{"formula": "hexagonal lanthanum oxide", "sg": "#164", "case": "Cd_La center", "xc": "HSE06", "remark": "a charge may not be stable; a further charge may be stable; not checked against measurements", "upper limit of the stable charge-state range [e]": 1}
{"formula": "CH3I(a) → CH3(a) + I(a) on the Ni(111) facet", "xc": "RPBE//rev-vdW-DF2", "reaction barrier measured from the adsorbed reactant [eV]": 0.66, "transition-state energy referenced to the vapor-phase reactant [eV]": 0.50}
{"formula": "single Cu adatom on a bilayer of Rh adopting the in-plane lattice of Cu(111)", "xc": "transition-state theory on r2SCAN+rVV10", "remark": "not checked against measurements; a lower route may have been missed; the adatom is partly embedded, or the surface buckles under it; probably depends on the cell's size; the slab's magnetism may be an artefact; the added element's arrangement is assumed; the prefactor is assumed, and may be tenfold off", "per-path rate constant for hopping in the lowest-barrier direction at 25 °C [s⁻¹]": 1.6e+08, "per-path rate constant for hopping in the lowest-barrier direction at 100 °C [s⁻¹]": 1.6e+09, "per-path rate constant for hopping in the lowest-barrier direction at 250 °C [s⁻¹]": 2.6e+10, "per-path rate constant for hopping in the lowest-barrier direction at 400 °C [s⁻¹]": 1.3e+11}
{"formula": "Zn at the Cu(111)/TiN(111) coincidence interface with Ti-terminated TiN", "case": "most stable interstitial site, one solute atom per 0.66 nm², matched at 4:3 surface cells, rotated by 30°, TiN strained by -2.4% and -2.4%", "xc": "r²SCAN", "remark": "not checked against measurements; an idealized interface, with no sites tried inside the TiN", "impurity segregation energy with respect to the substitutional position in bulk Cu (negative = attractive) [eV]": 0.98}
{"formula": "a-InZnO (In:Zn = 1:1)", "case": "In atom (bonded to 5 O; to 6 O without the defect; 3.19 Å from the defect) at an O vacancy holding two H (charge +2; as one H on metal and a hydroxyl; the missing O was bonded to 4 In; nearest metals In at 2.0 Å, In at 2.1 Å, In at 2.4 Å, In at 2.6 Å and In at 3.5 Å)", "xc": "r²SCAN", "remark": "such values missed their lab check, which had only other elements; a learned potential made the glass; the sign means little, as η is near 1", "C_Q (e²qQ/h) of ¹¹⁵In [MHz]": -145, "EFG tensor asymmetry": 1}
{"formula": "Si antisite (Co site, 3.8 Å below the surface) in Co/Si-terminated CoSi2(110)", "xc": "RPBE on rescaled rev-vdW-DF2 geometries", "remark": "the same calculation in rev-vdW-DF2 missed its lab check on pure metals", "energy to replace one cobalt atom with silicon, using solid silicon and ferromagnetic solid cobalt as reservoirs [eV]": 1.86}
{"formula": "amorphous indium gallium zinc oxide with an atomic ratio of In:Ga:Zn = 2:2:1", "case": "O atom (of a hydroxyl; neighbours Ga at 1.86 Å (which has 4 O), In at 2.09 Å (6 O); H at 1.034 Å; 1.03 Å from the defect) at interstitial H (charge +1; as a hydroxyl; nearest metals Ga at 2.5 Å, Ga at 2.5 Å, In at 2.6 Å, Ga at 2.7 Å and In at 3.1 Å)", "xc": "r2SCAN ΔSCF", "remark": "a learned potential made the glass; without the cell's charged background, about 0.2 eV higher per unit of positive charge", "oxygen 1s core-level binding energy minus its mean value in the film without defects [eV]": 1.02}
{"formula": "CH3CH2I(a) → C2H5(a) + I(a) on the Co(0001) facet", "xc": "rev-vdW-DF2", "remark": "the barrier may be too low, as DFT didn't follow the whole path", "d(C–I) at the transition state for the bond being cleaved [Å]": 2.95, "magnitude of the imaginary frequency at the transition state in the rigid-slab approximation [cm-1]": 49, "net adsorbate charge at the transition state from Bader analysis [e]": -0.14, "change in forward activation energy on including zero-point energy [eV]": -0.12}